Simulation summary

zinc monoselenide [Pmmn, No. 59], (010) surface plane, 18.4 Å film | WC | E_vac − E_VBM 5.57 eV; vs lab value: ZnSe (F-43m): ionisation energy 6.82 eV (vacuum-cleaved surface)
Cs2SrMnBr6 [P-3m1], (10-10) surface, 6.7 Å film | WC | E_vac − E_VBM 4.86 eV
SrCaTi2O6 [I-42m], (100) surface, 5.4 Å film | r²SCAN | E_vac − E_VBM 5.82 eV
ScInS2, (11-20) thin film, about 7 Å thick (on the ordered crystal's own axes), with O for the outermost S | HSE06 | E_vac − E_VBM 4.76 eV
La2WN4 [Fddd], (001) surface, 9.8 Å film | BEEF-vdW | E_vac − E_VBM 5.20 eV
MgCuInTe3 [Cm, No. 8], (010) surface plane, 4.4 Å film | MS0 | E_vac − E_VBM 5.09 eV
InGaF6 [R-3], (11-20) surface, 10.3 Å film | r²SCAN | E_vac − E_VBM 10.14 eV
hafnium dioxide [Pmn21, No. 31], (100) surface plane, 3.4 Å film | HSE12s | E_vac − E_VBM 8.53 eV